## dissociation of adsorbed WHBr into adsorbed WH and Br on W(110)
optB88-vdW//rev-vdW-DF2 results
remark: this method puts whole depositions too far uphill
reaction energy (each species adsorbed separately): 0.31 eV

## gas-phase dissociative ionization e⁻ + GeCl(OMe) → GeCl⁺ + OCH3 + 2 e⁻
CCSD(T)//ωB97X-D3(BJ) results
remark: not checked against measurements
thermochemical threshold energy at 0 K: 11.37 eV